Computed values

Task: estimate the MACE-MPA-0 (machine-learned potential) result for RbTl3La2In2O8 in C2/m.
Answer: formation energy -1.9 eV per atom